When GaAlBi2 (space group Ama2) is calculated with PBEsol, the cell volume per atom is 31.8 Å³ per atom.